First-principles data

formula, symmetry, functional, average volume per atom [A^3/atom]
Al1 N2 Ti1, "Pmma, #51", DFT-PBEsol, 10.5
Fe1 Mo4 Ti5, "P4/mmm, #123", DFT-r2SCAN, 15.2